HSE06+D3(BJ)//r2SCAN+rVV10 gives Ru_6 on hydroxylated monoclinic HfO$_2$($\bar{1}$11), terminal OH density 2.3 nm⁻², bridging OH density 2.3 nm⁻² (minimum-energy configuration found, non-reacted with the surface) (remark: the same calculation in r2SCAN+rVV10 missed its lab check; the intact adatom is only metastable; rests on an intact structure that is metastable against reacting with the surface) a −E$_{form}$ per atom of the adsorbed cluster, relative to isolated adatoms (positive = stable) of 1.09 eV.
DFT-PBEsol gives a cluster of 6 Nb atoms on adsorbate-free tetragonal W$_2$N(001) isostructural with β-Mo$_2$N (minimum-energy configuration found, non-reacted with the surface) (remark: the same calculation in r2SCAN+rVV10 missed its lab check; a larger cell may hold a lower, longer shape; rests on an intact structure that is metastable against reacting with the surface; the surface is metastable, as it has a lower form) a −E$_{form}$ per atom of the adsorbed cluster, relative to isolated adatoms (positive = stable) of 0.75 eV, an energy cost of splitting off one atom as an isolated adatom of 0.90 eV, a formation energy per atom with respect to bulk metal of 0.54 eV, a fragmentation energy into adsorbed clusters of 4 and 2 atoms of 1.21 eV and a fragmentation energy into adsorbed clusters of 3 and 3 atoms of 1.70 eV.
rev-vdW-DF2 predicts that ruthenium cluster (n = 3) on a bare monoclinic-phase WO$_3$(001) substrate (minimum-energy configuration found, non-reacted with the surface) (remark: the same calculation in r2SCAN+rVV10 missed its lab check) has a −E$_{form}$ per atom of the adsorbed cluster, relative to isolated adatoms (positive = stable) of 0.75 eV, a formation energy per atom with respect to bulk metal of 2.81 eV and an energy released per atom on forming the adsorbed cluster from free gas-phase atoms (positive if exothermic) of 4.35 eV.
RPBE predicts that Co_5 on TiN(111) where O fully occupies the sites of the next N layer and one O in three carries H (minimum-energy configuration found, non-reacted with the surface) (remark: the same calculation in r2SCAN+rVV10 missed its lab check; a larger cell may hold a lower, longer shape; rests on an intact structure that is metastable against reacting with the surface; an idealized termination) has a −E$_{form}$ per atom of the adsorbed cluster, relative to isolated adatoms (positive = stable) of 1.31 eV, an energy cost of splitting off one atom as an isolated adatom of 2.20 eV, a formation energy per atom with respect to bulk metal of 1.98 eV, an energy released per atom on forming the adsorbed cluster from free gas-phase atoms (positive if exothermic) of 2.37 eV and a fragmentation energy into adsorbed clusters of 3 and 2 atoms of 2.59 eV.
HSE06+D3(BJ)//r2SCAN+rVV10 gives Zn_4 on clean Si(100)-p(2×2) with buckled dimers (minimum-energy configuration found, non-reacted with the surface) (remark: the same calculation in r2SCAN+rVV10 missed its lab check) a −E$_{form}$ per atom of the adsorbed cluster, relative to isolated adatoms (positive = stable) of 0.22 eV, an energy released per atom on forming the adsorbed cluster from free gas-phase atoms (positive if exothermic) of 1.53 eV and a fragmentation energy into adsorbed clusters of 2 and 2 atoms of 0.23 eV.
r2SCAN+rVV10 gives Co_6/c-TaN(100) (clean surface, distorted cubic substrate) (minimum-energy configuration found, non-reacted with the surface) (remark: this method missed its lab check; the intact adatom is only metastable; the slab's magnetism may be an artefact; a soft, vacancy-free slab, unlike the real crystal) a −E$_{form}$ per atom of the adsorbed cluster, relative to isolated adatoms (positive = stable) of 0.85 eV and an energy cost of splitting off one atom as an isolated adatom of 1.09 eV.
RPBE predicts that a 2-atom Ir cluster on W(110), with half a layer of O in threefold hollows (2×1) (lowest form found, including any reaction with the surface) (remark: the same calculation in r2SCAN+rVV10 missed its lab check; it reacts with the surface, and a lower structure may well be missing) has a −E$_{form}$ per atom of the adsorbed cluster, relative to isolated adatoms (positive = stable) of 0.02 eV, a formation energy per atom with respect to bulk metal of 0.47 eV and an energy released per atom on forming the adsorbed cluster from free gas-phase atoms (positive if exothermic) of 6.06 eV.
DFT-PBEsol predicts that an adsorbed W_4 cluster on the clean (001) surface of C54-type TiSi$_2$ (minimum-energy configuration found, non-reacted with the surface) (remark: the same calculation in r2SCAN+rVV10 missed its lab check; rests on an intact structure that is metastable against reacting with the surface; the thin slab distorts; the surface is metastable, as it has a lower form) has a −E$_{form}$ per atom of the adsorbed cluster, relative to isolated adatoms (positive = stable) of 1.37 eV, an energy cost of splitting off one atom as an isolated adatom of 2.25 eV, a formation energy per atom with respect to bulk metal of 1.76 eV, an energy released per atom on forming the adsorbed cluster from free gas-phase atoms (positive if exothermic) of 7.39 eV and a fragmentation energy into adsorbed clusters of 2 and 2 atoms of 2.71 eV.
HSE06+D3(BJ)//r2SCAN+rVV10 gives Bi_2/GaN(10$\bar{1}$0) (clean surface) (minimum-energy configuration found, non-reacted with the surface) (remark: the same calculation in r2SCAN+rVV10 missed its lab check) a −E$_{form}$ per atom of the adsorbed cluster, relative to isolated adatoms (positive = stable) of 0.72 eV, an energy cost of splitting off one atom as an isolated adatom of 1.44 eV and an energy released per atom on forming the adsorbed cluster from free gas-phase atoms (positive if exothermic) of 3.02 eV.
RPBE gives a 3-atom Co cluster on bare RuAl(110) (lowest form found, unreacted with the surface) (remark: the same calculation in r2SCAN+rVV10 missed its lab check) a −E$_{form}$ per atom of the adsorbed cluster, relative to isolated adatoms (positive = stable) of 0.14 eV, an energy cost of splitting off one atom as an isolated adatom of 0.37 eV, a formation energy per atom with respect to bulk metal of 0.76 eV and an energy released per atom on forming the adsorbed cluster from free gas-phase atoms (positive if exothermic) of 3.59 eV.
r2SCAN+rVV10 predicts that Pd_2/TaC(100) (clean surface) (minimum-energy configuration found, non-reacted with the surface) (remark: this method missed its lab check) has a −E$_{form}$ per atom of the adsorbed cluster, relative to isolated adatoms (positive = stable) of 0.29 eV, an energy cost of splitting off one atom as an isolated adatom of 0.59 eV and an energy released per atom on forming the adsorbed cluster from free gas-phase atoms (positive if exothermic) of 3.92 eV.
r2SCAN+rVV10 predicts that 6-atom Mg nanocluster on ML h-BN (minimum-energy configuration found, non-reacted with the surface) (remark: this method missed its lab check; a larger cell may hold a lower, longer shape) has a −E$_{form}$ per atom of the adsorbed cluster, relative to isolated adatoms (positive = stable) of 0.43 eV, an energy cost of splitting off one atom as an isolated adatom of 0.56 eV, a formation energy per atom with respect to bulk metal of 1.25 eV, an energy released per atom on forming the adsorbed cluster from free gas-phase atoms (positive if exothermic) of 0.57 eV, a fragmentation energy into adsorbed clusters of 4 and 2 atoms of 0.85 eV and a fragmentation energy into adsorbed clusters of 3 and 3 atoms of 1.32 eV.
rev-vdW-DF2 predicts that tin cluster (n = 2) on a monolayer MoTe$_2$ support (minimum-energy configuration found, non-reacted with the surface) (remark: the same calculation in r2SCAN+rVV10 missed its lab check) has a −E$_{form}$ per atom of the adsorbed cluster, relative to isolated adatoms (positive = stable) of 0.86 eV and an energy cost of splitting off one atom as an isolated adatom of 1.73 eV.
r2SCAN+rVV10 gives a 2-atom Zn cluster on monolayer 1T-HfS2 (lowest form found, unreacted with the surface) (remark: this method missed its lab check) a −E$_{form}$ per atom of the adsorbed cluster, relative to isolated adatoms (positive = stable) of 0.22 eV, an energy cost of splitting off one atom as an isolated adatom of 0.43 eV, a formation energy per atom with respect to bulk metal of 1.29 eV and an energy released per atom on forming the adsorbed cluster from free gas-phase atoms (positive if exothermic) of 0.40 eV.
rev-vdW-DF2 gives an adsorbed Co3 cluster on Si$_{0.5}$Ge$_{0.5}$(100)-(2×1) with the dangling bond of each surface dimer atom saturated by one H (putative global minimum, including any reaction with the surface) (remark: the same calculation in r2SCAN+rVV10 missed its lab check; an atom lies within the surface; it reacts with the surface, and a lower structure may well be missing) a −E$_{form}$ per atom of the adsorbed cluster, relative to isolated adatoms (positive = stable) of 0.60 eV.
HSE06+D3(BJ)//r2SCAN+rVV10 predicts that Re_2/AlN(10$\bar{1}$0) (clean surface) (minimum-energy configuration found, non-reacted with the surface) (remark: the same calculation in r2SCAN+rVV10 missed its lab check) has a −E$_{form}$ per atom of the adsorbed cluster, relative to isolated adatoms (positive = stable) of 1.56 eV, an energy cost of splitting off one atom as an isolated adatom of 3.11 eV and an energy released per atom on forming the adsorbed cluster from free gas-phase atoms (positive if exothermic) of 4.15 eV.
RPBE gives Ta6 cluster on Pt(111) (minimum-energy configuration found, non-reacted with the surface) (remark: the same calculation in r2SCAN+rVV10 missed its lab check; a larger cell may hold a lower, longer shape; rests on an intact structure that is metastable against reacting with the surface) a −E$_{form}$ per atom of the adsorbed cluster, relative to isolated adatoms (positive = stable) of -0.49 eV, an energy cost of splitting off one atom as an isolated adatom of -0.47 eV, a formation energy per atom with respect to bulk metal of 0.51 eV, an energy released per atom on forming the adsorbed cluster from free gas-phase atoms (positive if exothermic) of 6.96 eV, a fragmentation energy into adsorbed clusters of 4 and 2 atoms of 0.04 eV and a fragmentation energy into adsorbed clusters of 3 and 3 atoms of 0.43 eV.
DFT-PBEsol gives a 3-atom Mo cluster on bare β-Si$_3$N$_4$(0001) (minimum-energy configuration found, non-reacted with the surface) (remark: the same calculation in r2SCAN+rVV10 missed its lab check; the intact adatom is only metastable; the surface is metastable, as it has a lower form) a −E$_{form}$ per atom of the adsorbed cluster, relative to isolated adatoms (positive = stable) of 0.20 eV.
r2SCAN+rVV10 gives Nb2 cluster on Ta(110) (minimum-energy configuration found, non-reacted with the surface) (remark: this method missed its lab check) a −E$_{form}$ per atom of the adsorbed cluster, relative to isolated adatoms (positive = stable) of 0.27 eV, an energy cost of splitting off one atom as an isolated adatom of 0.54 eV, a formation energy per atom with respect to bulk metal of 0.67 eV and an energy released per atom on forming the adsorbed cluster from free gas-phase atoms (positive if exothermic) of 6.09 eV.
HSE06+D3(BJ)//r2SCAN+rVV10 gives the Sb_6 cluster on the clean wurtzite ZnO(10$\bar{1}$0) surface (minimum-energy configuration found, non-reacted with the surface) (remark: the same calculation in r2SCAN+rVV10 missed its lab check; a larger cell may hold a lower, longer shape; the flat form isn't level) a −E$_{form}$ per atom of the adsorbed cluster, relative to isolated adatoms (positive = stable) of 1.10 eV, an energy released per atom on forming the adsorbed cluster from free gas-phase atoms (positive if exothermic) of 2.97 eV and a fragmentation energy into adsorbed clusters of 4 and 2 atoms of 0.76 eV.
RPBE predicts that Ag5 cluster on Rh(111) (minimum-energy configuration found, non-reacted with the surface) (remark: the same calculation in r2SCAN+rVV10 missed its lab check) has a −E$_{form}$ per atom of the adsorbed cluster, relative to isolated adatoms (positive = stable) of 0.12 eV, an energy cost of splitting off one atom as an isolated adatom of 0.20 eV, a formation energy per atom with respect to bulk metal of -0.08 eV, an energy released per atom on forming the adsorbed cluster from free gas-phase atoms (positive if exothermic) of 2.09 eV and a fragmentation energy into adsorbed clusters of 3 and 2 atoms of 0.25 eV.